compound  space group  system  theory  remark  specific surface energy [J m-2]
Ca2SnTe3(010)  Immm  d_slab = 9.5 Å  HISS  doubtful: it includes the strain energy of another functional's geometry  0.32
CaAu2Al(100)  Pnma  d_slab = 11.2 Å  r²SCAN+SOC  doubtful: it includes the strain energy of another functional's geometry  1.23
ZrPd4Al3(10-10)  R-3m  d_slab = 3.8 Å  HSEsol  doubtful: it includes the strain energy of another functional's geometry  1.83
ordered Ag2Te0.5Se2.5(110)  I4/m  d_slab = 6.2 Å  r2SCAN  -  0.45